Computed values

[LDA on r2SCAN+rVV10 geometries] vacuum-separated ZrO2 (-111) slab containing 6 cation layers and constructed from the monoclinic structure (space group P21/c), 2×1 cell, bare, doped with 2 Al for Zr and 1 O vacancy per 89 Å² cell, dopants in the outermost cation layer (remark: the same calculation in r2SCAN+rVV10 missed its lab check): segregation energy E_seg relative to the slab centre (negative = favourable) = -0.948 eV per Al